Simulation summary

In3SbTe2 in Immm, (100) surface, 4.3 Å film / DFT-PBEsol (remark: doubtful) / density of states within about 0.2 eV of the Fermi level: 0.438 states/eV per atom
orthorhombic Cd$_3$Zn$_2$Se$_4$Te in Imm2, neutral Te on the Cd site (Te$_{Cd}$) (next to 2 Se and 2 Te), 30-atom cell / DFT-PBEsol (remark: doubtful: it relaxed to a cell whose proportions differ from the given one's by over 8%) / calculated gap between filled and empty levels: 0.000 eV
(110)-oriented cubic YPd$_2$Sn surface in Fm$\bar{3}$m, 7.1 Å film / r2SCAN+SOC / density of states within about 0.2 eV of the Fermi level: 0.384 states/eV per atom
orthorhombic Pd$_4$NiCuSn$_2$ in Pmmm, Pd-site Pt (Pt$_{Pd}$) (site 1 of 3), 6.25% Pt / rVV10 / density of states within about 0.4 eV of the Fermi level: 0.398 states/eV per atom